## hafnium zirconium niobium nitride HfZr2NbN4 [No. 156]
PET-OMat-S (machine-learned potential) results
elastic constant C44: 112.3 GPa
Poisson's ratio (Hill average): 0.266
longitudinal speed of sound in a polycrystal: 6.963 km/s
transverse speed of sound in a polycrystal: 3.933 km/s
elastic Debye temperature: 573.9 K

## HfZr2GeO8 [P-42m]
DFT (PBEsol) results
energy of formation: -3.1 eV per atom

## copper silver chloride CuAgCl2 [No. 115]
r2SCAN meta-GGA results
lowest optical phonon at the zone centre (negative if imaginary): -31.08 cm⁻¹

## ZrGeO4 [No. 141]
HSE06+BSE results
refractive index at 589 nm with excitons: 2.102

## magnesium gallium oxide MgGa2O4 [No. 63], fixed MgAl2O4 cell
r²SCANh results
calculated band gap: 5.6 eV

## BiPTe [No. 12], pressure: 1 GPa
r²SCAN+D3(BJ) results
volume: 27 Å³ per atom

## Hf2GaBi3 [P-4m2]
r2SCAN meta-GGA results
remark: without LO-TO splitting
top optical phonon: 167 cm⁻¹

## LiY4Zn2Al intermetallic [No. 166]
DFT (PBEsol) results
remark: without LO-TO splitting
top optical phonon: 319 cm⁻¹